First-principles data

Compound, Space group, System, experiment, Theory, Valence band maximum below the vacuum level [eV]
Hf₃SnO₈, "P2, #3", "(001) surface, terminated by 2 O over 2 Hf, from the bulk band edges", -, HSE06, 8.29
cubic yttrium oxyfluoride, "F4̄3m, #216", "(110) surface, terminated by a half layer of YOF over YOF, from the bulk band edges", -, r2SCAN, 6.28
type-II clathrate Ge, Fd-3m, "(111) surface, ending in 6 Ge over 3 Ge, from the bulk band edges", "Ge (phase not stated): ionisation energy 4.8 eV (single crystal, (111) face, photoelectric threshold, freshly vacuum-cleaved, p-type, photoemission)", HSE06, 5.48
Sn₂H₃CPO₃Cl₂, "P1̄, #2", "(011̄) surface, terminated by H (out of SnH) over HC (out of HCOCl), Sn, H, O, a half layer of P₂O₂, OCl (out of HCOCl), Cl, Sn (out of SnH) and SnH, from the bulk band edges", -, HSE06, 5.88
Tl₄SrMn₃F₁₂, "Im3̄m, #229", "(310) surface, terminated by F (out of 3 F) over F, from the bulk band edges", -, r2SCAN+U, 4.75
Ba₂Cu₂Cd₂S₅, "C2/m, #12", "(101̄) surface, terminated by Cd over S, from the bulk band edges", -, HSE06, 5.17
RhTaO₄, "I4₁md, #109", "(101) surface, terminated by a half layer of Rh over O, from the bulk band edges", -, r2SCAN, 5.76
defect chalcopyrite zinc gallium telluride, -, "(100) surface, terminated by 2 Te over ZnGa₂, from the bulk band edges", -, r2SCAN+rVV10, 5.77
ordered Hg₀.₅Cd₀.₅Te, "P3m1, #156", "(101̄2) surface, terminated by a half layer of Cd over Te, from the bulk band edges", -, r2SCAN+rVV10, 5.46
mullite-type Bi₂Fe₄O₉, -, "(100) surface, terminated by Bi over FeO, from the bulk band edges", -, r2SCAN+U, 4.93
Ca₃Mg₂Cu₂As₄, "P3̄m1, #164", "(101̄2) surface, terminated by a half layer of Ca over Cu, from the bulk band edges", -, r2SCAN, 2.78
two-layer pseudowollastonite (calcium metasilicate), -, "(101̄) surface, terminated by O over Ca, from the bulk band edges", -, HSE06, 8.54
Ag₂Ga₂TeSe₃, "C2, #5", "(001) surface, terminated by Ag over Te, from the bulk band edges", -, HSE06, 5.56
ZnVP2O7, P21/c, "(010) surface, ending in Zn over V, from the bulk band edges", -, HSE06, 4.82
Ba3Sn2, P43212, "(001) surface, ending in Ba over Sn, from the bulk band edges", -, r2SCAN, 2.16
ZnGaON, "Pmc2₁, #26", "(010) surface, terminated by O over Ga, from the bulk band edges", -, r2SCAN, 5.88
perovskite potassium nickel trifluoride, -, "(100) surface, terminated by KF over NiF₂, from the bulk band edges", -, HSE06, 6.57
Rb₂MnTe₂, "Ibam, #72", "(130) surface, terminated by Rb over a half layer of Te and RbTe, from the bulk band edges", -, r2SCAN+rVV10, 3.40
columbite calcium metaniobate, -, "(100) surface, terminated by a half layer of Ca over O, from the bulk band edges", -, HSE06, 4.69
Cu₄Ga₃AlSe₈, "P1, #1", "(001) surface, terminated by Cu over Se, Cu, Se, Ga, Se, Ga, Se, Cu, Se, Cu, Se and Al, from the bulk band edges", -, HSE06, 5.59
rocksalt silver chloride, "Fm3̄m, #225", "(311) surface, terminated by a half layer of Ag over Cl, from the bulk band edges", AgCl (Fm-3m): ionisation energy 6 eV (photoemission threshold), r2SCAN, 6.39
La₃NiInS₇, "P6₃, #173", "(101̄0) surface, terminated by S over S and La, from the bulk band edges", -, r2SCAN, 5.73
scheelite-type yttrium chromate(V), -, "(001) surface, terminated by 2 O over YCr, from the bulk band edges", -, HSE06, 7.20
BaCa₂P₂, "P3̄m1, #164", "(101̄0) surface, terminated by a half layer of Ba over CaP, from the bulk band edges", -, r2SCAN+rVV10, 3.12